Simulation summary

According to GGA-PBE, In₂GaAlN₄ (space group P3m1, no. 156) (9 GPa) has a volume per atom of 12.8 Å^3/atom.
At the GGA-PBEsol level, In₃GaAl₂N₆ (space group Cm, no. 8) (biaxial ε∥ = -1.2%, (001) plane) shows a volume per atom of 12.8 Å^3/atom.
According to PET-OMat-S (machine-learned potential), Pt₃ZnO₆ (space group Cmmm, no. 65) (uniaxially strained by +0.5% along [100]) has a volume per atom of 11.6 Å^3/atom.
According to PET-OMat-S (machine-learned potential), Ba₃ZrSn₂O₉ (space group P4/mmm, no. 123) (6 GPa) has a volume per atom of 14.3 Å^3/atom.